Q: What does HSE03 give for InAl3N4 (P3m1) (at 8 GPa)?
A: The theoretical electronic band gap is 2.45 eV.

Task: estimate the GGA-PBEsol result for In5N3P2 (#166).
Answer: lowest zone-center optical phonon frequency (negative if imaginary) 60.45 cm^-1

When unstrained TiO2 (anatase, I41/amd) is measured, the static permittivity is 31.
Q: What does GGA-PBEsol give for anatase TiO2 (#141) (+4.5% shear deformation between [001] and [100]) (remark: doubtful: the differences between the cells may be largely numerical noise or rounding)?
A: The total (electronic + ionic) dielectric constant is 50.3.

Q: What does HSEsol give for Hf2Mn3Ir (#166) (biaxial ε∥ = -1%, (11-20) plane) (remark: not the ground state)?
A: The net spin moment is 1.38 Bohr magnetons per atom.